First-principles data

| Compound | Symmetry | Case | Theory | Remark | Result | observed |
|---|---|---|---|---|---|---|
| BSbO4 | I-4 | - | LDA | - | mean electron mass 0.57 electron masses | - |
| WMoS4 (tungsten molybdenum sulfide) | - | free-standing 2D crystal | PBEsol | - | ionization potential 5.69 eV | - |
| trigonal Zn2NiO3 (zinc nickel oxide) | P-3m1 | ε_biax = -3% in the (0001) plane, all other strains zero | PET-OMat-S (machine-learned potential) | - | energy relative to the unstrained cell 24.33 meV/atom; mean in-plane stress, positive in tension -13.84 GPa | - |
| zinc-blende CrSb | F-43m | - | r²SCAN | - | net moment 1.50 μB per atom | - |
| rhombohedral GaIn3Se2S2 | R3m | - | PET-OMat-S+D3(BJ) (machine-learned potential) | without LO-TO splitting | top optical phonon 284 cm⁻¹ | - |
| ScGaAl2N4 | P4/mmm | - | HSEsol | - | calculated band gap 1.88 eV | - |
| hexagonal Ti2SbP2 | P63/mmc | - | vdW-DF2 | doubtful: it includes the strain energy of another functional's geometry | energy of formation -0.30 eV per atom | - |
| Mo6PtAl | P-4m2 | - | PBE | - | density of states within about 0.4 eV of the Fermi level 0.746 states/eV per atom | - |
| vacancy-ordered double perovskite SnRb2Br6 | Fm-3m | +1.5% equibiaxial strain in (110) | LDA | - | energy relative to the unstrained cell 2.064 meV/atom; mean in-plane stress, positive in tension 0.705 GPa | - |
| trigonal ReMoS3Te | P3m1 | -1% equibiaxial strain in (0001) | LDA | - | calculated band gap 0.00 eV | - |
| cubic Rb | Im-3m | - | r²SCAN | - | elastic constant C44 1.77 GPa; Poisson's ratio (Hill average) 0.332 | C44 = 1.71 GPa (cubic, single crystal, 170 K), Poisson's ratio = 0.3 (bcc) |
| Ta2WMoS8 | Cm | +1.6% biaxial strain in the (001) plane | PBE+D3(BJ) | - | volume 18.5 Å³ per atom | - |
| monoclinic Sn2Ge2SSe3 | Pm | uniaxial strain ∥ [100]: -2.4% | PBEsol0 | - | calculated smallest direct gap 1.860 eV | - |
| orthorhombic Ba3HfSn2O9 (barium hafnium tin oxide) | Cmmm | - | PBEsol | - | volume 14.1 Å³ per atom | - |
| Ba2ZrTiO6 | Pmm2 | started as Pmm2 | PBEsol | - | volume 13.8 Å³ per atom | - |
| rutile SnO2 | - | - | MACE-MPA-0 (machine-learned potential) | - | energy relative to the P3221 structure -341.0 meV/atom | - |